r²SCAN predicts that W-doped SnO2 (P42/mnm, 2.08% of Sn sites substituted, 5.7×10²⁰ cm⁻³) (periodic array of neutral dopants, at the undoped r2SCAN lattice, no spin-orbit coupling) (remark: not checked against measurements) has a mean energy of the majority-spin W d level in the conduction band (above the valence band edge) of 3.21 eV, a bottom of the majority-spin W d level in the conduction band (above the valence band edge) of 3.05 eV, a top of the majority-spin W d level in the conduction band (above the valence band edge) of 3.40 eV, a filling of the majority-spin W d level in the conduction band of 0.0 % and a share on W of the majority-spin W d level in the conduction band of 62 %.